Simulation summary

We ran r²SCAN on P at the Σ7 symmetric tilt grain boundary of bcc Mo with boundary plane (321) and tilt axis [-111] (lowest-energy interstitial site, one solute atom per 0.93 nm²) (remark: this method missed its lab check) and found that its segregation energy relative to a substitutional site in bulk Mo (negative = favorable segregation) is -1.58 eV. We ran r²SCAN on S segregant at the N-terminated Mo(110)/TiN(111) coincidence interface (on the most loosely packed Mo site, 0.98 nm²/solute, 14:13 matched surface cells, rotated 0.8°, TiN strained by 0.2%/-2.7%) (remark: not checked against measurements; an idealized interface, with no sites tried inside the TiN) and found that its segregation energy relative to a substitutional site in bulk Mo (negative = favorable segregation) is -0.67 eV.